intermetallic YZr₂ (Cmcm) by r2SCAN meta-GGA -> ρλ figure of merit along the worst transport axis 26.7 ×10⁻¹⁶ Ω m²
intermetallic WFeNi₂ (I4/mmm) by r2SCAN meta-GGA -> ρλ figure of merit along the worst transport axis 12.7 ×10⁻¹⁶ Ω m², current spin polarization -33 %
NiRhPtAl (I-4m2) by r2SCAN meta-GGA -> ρλ figure of merit along the worst transport axis 14.1 ×10⁻¹⁶ Ω m², current spin polarization 70 %
intermetallic Zr₈Pt₃Ag (P4/mmm) by r2SCAN meta-GGA -> ρλ figure of merit along the worst transport axis 33.8 ×10⁻¹⁶ Ω m²
titanium niobium carbide TiNb₃C₄ (Cmmm) by r2SCAN meta-GGA -> ρλ figure of merit along the worst transport axis 9.25 ×10⁻¹⁶ Ω m²
barium platinum silver germanide Ba₂Pt₃AgGe₄ (P4̄m2) by r2SCAN meta-GGA -> ρλ figure of merit along the worst transport axis 35.2 ×10⁻¹⁶ Ω m²
intermetallic YHfPt (P4/nmm) by r2SCAN meta-GGA -> ρλ figure of merit along the worst transport axis 16.1 ×10⁻¹⁶ Ω m²
chromium iron aluminum boride CrFeAlB₂ (Amm2) by r2SCAN meta-GGA -> ρλ figure of merit along the worst transport axis 76.0 ×10⁻¹⁶ Ω m², current spin polarization 70 %